strontium magnesium iron oxide (Sr₄MgFe₃O₁₂) (Im3̄m), (110) face, a half layer of O termination above a half layer of O and Sr₂Fe₂O₂ and, on the other side, a half layer of O termination above a half layer of O and Sr₂MgFeO₂ by r²SCAN → averaged surface energy E_surf 1.22 J m-2, average of the principal surface stresses (mean of both faces, tension positive) -0.2 N/m
lanthanum gadolinium oxide (La₇GdO₁₂) (I2₁2₁2₁), (011) face, LaO₂ termination above O, 2 La, O, LaO₂ and Gd and, on the other side, La₄O₆ termination above LaO₂ by r²SCAN → averaged surface energy E_surf 0.93 J m-2, occupied surface-state level above the bulk VBM 0.27 eV, depth of empty surface states below the conduction band minimum 0.48 eV, average of the principal surface stresses (mean of both faces, tension positive) 0.3 N/m